* HgMgBe2Se4 (No. 82): DFT (PBEsol) elastic constant C13 49.97 GPa, elastic constant C33 76.62 GPa, elastic constant C44 36.85 GPa, VRH Poisson's ratio 0.306, longitudinal wave velocity of the polycrystalline aggregate 4.290 km s⁻¹, aggregate shear-wave velocity VS 2.268 km s⁻¹
* AlPt2 (No. 225), constrained to the Au2Al lattice: BLYP density of states within about 0.2 eV of the Fermi energy 0.270 states/eV per atom, avg. Fermi velocity vF 10.71 10⁵ m/s